Calculated properties

amorphous In-Ga-Zn oxide (In:Ga:Zn = 1:2:1), O atom (bonded to 1 In, 2 Ga and 1 Zn; 2.85 Å from the defect) at an O vacancy holding one H (charge +1; as H on metal; the missing O was bonded to 1 In, 1 Ga and 1 Zn; nearest metals Zn at 2.0 Å, Ga at 2.0 Å, In at 2.9 Å, Ga at 3.1 Å and Ga at 3.2 Å) by r²SCAN (remark: such values missed their lab check; a learned potential made the glass) → quadrupole coupling C_Q of ¹⁷O 2.51 MHz, field-gradient asymmetry η 0.69
non-crystalline In-Zn oxide of metal composition In:Zn = 1:3, In atom (with a share of the trapped electrons; neighbours O at 2.03, 2.15 and 2.17 Å; nearest metal Zn at 2.50 Å; 1.77 Å from the defect) at an O vacancy with one H 3.4 Å away (charge -1; as H on metal; the missing O was bonded to 4 Zn; the metals nearest to the vacant site are In at 1.8 Å, Zn at 1.9 Å, Zn at 1.9 Å, Zn at 2.7 Å and Zn at 3.1 Å) by r²SCAN (remark: not checked against measurements; a learned potential made the glass; it may ionize in a larger cell; metals trap two of the electrons, and in HSE06 such forms are almost never as stable as charge +1; without the cell's charged background, about 0.2 eV higher per unit of positive charge; with the core hole its sign may differ) → initial-state In 1s binding-energy shift (relative to its element's mean in the defect-free film) 0.20 eV, initial-state In 1s binding-energy shift (relative to the same atom without the defect) -0.04 eV
N vacancy with added H near the interface of SiO2 on the polar faces of GaN, 1.3 Å into the GaN from interface 1, the Ga face, (0001), of GaN against SiO2 by HISS (remark: one site in one model; the defect moves or rebonds away from this site; includes a wider rearrangement of the stack; the passivant doesn't stay bonded at the defect; not checked against measurements) → binding energy (positive if bound) relative to a free H atom (charge -1 before and after) 1.98 eV
interstitial W solute atom in hydrogen-containing amorphous silicon nitride (SiN:H, 20% H), charge 0, mean over cells' lowest sites by HSE06 on r2SCAN geometries (remark: not checked against measurements; the glass is a bond-switching model) → solution energy (against a free W atom) -5.23 eV
Ir (Fm-3m), cleavage through a sheet of Ti on Ir sites in the (111) plane, 3.91 Ti per nm² or 1 per 4 primitive cells of the plane, neutral cell, cut between atomic planes 2.22 Å apart, with Ti on the relaxed surface after cleaving by r²SCAN → work function (of the face with Ti) 5.3 eV
corundum (Al2O3), Mo replacing Al (MoAl), net spin 1 μB at charge -2 and 0 μB at charge -3 by DD-r2SCAN (remark: such barriers missed their lab check, and real ones can be far lower) → classical capture barrier from the configuration-coordinate curves (electron capture at charge -2) 0.01 eV, Marcus capture barrier (electron capture at charge -2) 0.01 eV
MgCp2 adsorbed on bare Cu2O(111), coverage 0.81 per nm², intact by r2SCAN+rVV10 (remark: partly dissociated, with a bond stretched by over 18%; a bond of the surface opens) → shortest bond from adsorbate C to surface Cu 1.99 Å, shortest bond from adsorbate Mg to surface O 1.95 Å, largest change in Mg-C bond length on adsorption 1.133 Å, largest change in C-C bond length on adsorption -0.038 Å, largest change in C-H bond length on adsorption 0.013 Å
C on O's site with added H near the interface of amorphous Al2O3 on amorphous In3GaZn2O8, 0.3 Å into the amorphous Al2O3 from interface 1 by TASK (remark: one site in one model; the passivant doesn't stay bonded at the defect; includes a wider rearrangement of the stack; an unsure charge correction; the same calculation in HSE06 missed its lab check) → transition level above valence band of amorphous In3GaZn2O8 (+7/+5) 1.04 eV